According to LDA+SOC, CdTi2 in I4/mmm (remark: doubtful: it includes the strain energy of another functional's geometry) has an E_f of -0.09 eV/atom.